DFT results

Compound; Space group; Case; Method; Result
Y5Ga2B8; P4/mbm; -; r²SCAN; "mean Bader charge (Y) 1.63 e; mean Bader charge (Ga) -1.53 e; mean Bader charge (B) -0.63 e"
PdBiSb (palladium bismuth antimonide); P213; -; r²SCAN; "absorption of a small sphere in water (400 to 700 nm) 11 μm²/μm³; absorption of a small sphere in water (700 to 1350 nm) 3.1 μm²/μm³"
HfZr2Pd4Sb4 (hafnium zirconium palladium antimonide); Pm; Mössbauer signal from 121Sb nuclei; r²SCAN; mean isomer shift against InSb 1.79 mm/s
BiMnGaO5 (bismuth manganese gallium oxide); Pbam; -; r2SCAN+U; "nearest neighbours (Ga–O) 1.90 Å; nearest neighbours (Mn–O) 1.90 Å; nearest neighbours (Bi–O) 2.37 Å"
potassium rhodizonate (KC3O3); -; -; r²SCAN; "electrons per atom (filled shells, K 3p) 6.0; band centre from the valence band top (filled shells, K 3p) -11.97 eV; electrons per atom (filled shells, C 2p) 2.0; band centre from the valence band top (filled shells, C 2p) -6.24 eV; electrons per atom (filled shells, O 2p) 4.6; band centre from the valence band top (filled shells, O 2p) -3.93 eV"
BaZnGa; C2/m; -; r²SCAN; bulk modulus 32 GPa
MgIrPdIn intermetallic; F-43m; -; r²SCAN; "electrons per atom (filled shells, Ir 5d) 8.4; band centre from the Fermi level (filled shells, Ir 5d) -2.38 eV; electrons per atom (filled shells, Pd 4d) 9.4; band centre from the Fermi level (filled shells, Pd 4d) -3.40 eV; electrons per atom (filled shells, In 5s) 1.2; band centre from the Fermi level (filled shells, In 5s) -6.74 eV"
BaMn2AsN2; P-1; -; r²SCAN; formation energy -0.64 eV per atom
NpPuTe6; Amm2; -; r2SCAN+rVV10; magnetic moment 1.09 μB per atom
Zr4AuZnC2 (zirconium gold zinc carbide); P-6m2; -; r²SCAN; mean interband ε2 from 800 to 2500 nm 38
Ca2BiNbO6 (calcium bismuth niobium oxide); Cmc21; -; r²SCAN; calculated least direct gap with spin-orbit coupling 3.27 eV
Ca2CrZrO6; P21/c; -; r2SCAN+U; "electron density of states mass 5.7 m_e; effective density of conduction states at 300 K 3.4e+20 per cm³; distance to the next conduction band of its spin 0.00 eV; distance to the conduction bottom of the other spin 1.38 eV; hole mass 5.3 m_e; hole density of states mass 8.1 m_e"
K2Na3TlBr6 (potassium sodium thallium bromide); C2/m; -; r2SCAN+rVV10; distance to the next valence band 0.84 eV
SrAl3(BO3)4; R32; -; r²SCAN; "electrons per atom (filled shells, Al 3p) 0.7; band centre from the valence band top (filled shells, Al 3p) -4.62 eV; electrons per atom (filled shells, B 2p) 1.0; band centre from the valence band top (filled shells, B 2p) -4.61 eV; electrons per atom (filled shells, O 2p) 5.0; band centre from the valence band top (filled shells, O 2p) -2.94 eV"
Y2Pd2Ga3 intermetallic; C2/m; -; r²SCAN; "electrons per atom (filled shells, Y 4d) 2.0; band centre from the Fermi level (filled shells, Y 4d) -2.28 eV; electrons per atom (filled shells, Pd 4d) 9.2; band centre from the Fermi level (filled shells, Pd 4d) -3.58 eV; electrons per atom (filled shells, Ga 4s) 1.1; band centre from the Fermi level (filled shells, Ga 4s) -6.75 eV"
ordered LaSe0.2S0.8; Immm; -; r2SCAN+rVV10; "states at the Fermi level per eV per atom of its element (La 5d) 0.82; states at the Fermi level per eV per atom of its element (La 4f) 0.21; states at the Fermi level per eV per atom of its element (Se 4p) 0.068; states at the Fermi level per eV per atom of its element (S 3p) 0.065"
In2F3; P-1; -; r²SCAN; "energy above hull 25 meV/atom; cohesive energy 3.71 eV/atom; density 5.20 g/cm³"
Ba4NiO6 (barium nickel oxide); R-3c; -; r2SCAN+U; "mean Bader charge (Ba) 1.52 e; mean Bader charge (Ni) 1.43 e; mean Bader charge (O) -1.25 e"
RbNa3Ag2Bi2 intermetallic; Pm; -; r2SCAN shifted to the HSE06 gap + spin-orbit coupling; "refractive index at 589 nm (along b) 3.41; refractive index at 589 nm (at 20° from a) 3.00; refractive index at 589 nm (at 31° from c) 4.38"
MgGa2H2F6; P-3m1; -; r2SCAN+rVV10; "electron mass (in the ab plane) 0.79 m_e; electron mass (along c) 0.59 m_e"
Fe3NiIr2 intermetallic; Cmmm; -; r²SCAN; magnetic moment 0.00 μB per atom
ScAg2Ga2 intermetallic; R-3m; -; r²SCAN; "electrons per atom (filled shells, Ga 4p) 2.4; band centre from the Fermi level (filled shells, Ga 4p) -3.08 eV"
Cs3VO3Se; P21/m; -; r2SCAN+rVV10; "elastic constant (C44) 13.8 GPa; elastic constant (C55) 13.0 GPa; elastic constant (C66) 14.0 GPa; elastic constant (C15) 2.6 GPa; elastic constant (C25) 2.5 GPa; elastic constant (C35) -0.9 GPa"
Sr2Pd6ZnSi (strontium palladium zinc silicide); C2/m; -; r²SCAN; "permittivity at 633 nm (ε1) 1.3; permittivity at 633 nm (ε2) 19"
Y4Ni2Ga5; P2/m; -; r²SCAN; "states at the Fermi level per eV per atom of its element (Y 4d) 0.72; states at the Fermi level per eV per atom of its element (Ni 3d) 0.38; states at the Fermi level per eV per atom of its element (Ga 4s) 0.036; states at the Fermi level per eV per atom of its element (Ga 4p) 0.45"
Bi2MoO6; Cmce; -; r2SCAN shifted to the HSE06 gap; "refractive index at long wavelengths 2.73; electronic permittivity 7.46; refractive index at 589 nm 3.02; birefringence at long wavelengths 0.090; birefringence at 589 nm 0.360; onset of direct absorption at 1 per μm 1.29 eV"
Fe(NH3)2PO4; P21/c; -; r2SCAN+U; "mean Bader charge (Fe) 1.99 e; mean Bader charge (P) 3.88 e; mean Bader charge (O) -1.52 e; mean Bader charge (N) -1.22 e; mean Bader charge (H) 0.44 e"
Sr2CdP2 (strontium cadmium phosphide); Cmc21; -; r2SCAN+rVV10 shifted to the HSE06 gap; "calculated onset above band gap 0.21 eV; onset of direct absorption at 10 per μm 2.55 eV; direct absorption at 589 nm 2.8 per μm; efficiency of an ideal solar cell 0.5 μm thick by direct absorption 22.7 %"
Ag2FeF6 (silver iron fluoride); P42/mnm; -; r2SCAN+U; "nearest neighbours (Fe–F) 1.90 Å; nearest neighbours (Ag–F) 2.21 Å"
Zr2Nb3Ga4 intermetallic; P21/c; -; r²SCAN; "shear modulus 88.4 GPa; Young's modulus 222 GPa; Poisson ratio 0.25; density 7.64 g/cm³; hydrostatic bulk modulus 150 GPa; universal anisotropy index 0.06"
Ag3PdBr7 (silver palladium bromide); Cm; -; r2SCAN+rVV10 shifted to the HSE06 gap; "calculated onset above band gap 0.31 eV; onset of direct absorption at 10 per μm 1.36 eV; direct absorption at 589 nm 29 per μm; efficiency of an ideal solar cell 0.5 μm thick by direct absorption 20.9 %"
trigonal SmH3; -; -; r²SCAN; "electron mass (in the ab plane) 0.44 m_e; electron mass (along c) 0.50 m_e"